Ga5AlN6 (P3m1) (+1.2% biaxial strain in the (0001) plane) was studied in GFN1-xTB (tight binding), where its volume equals 13 Å³ per atom.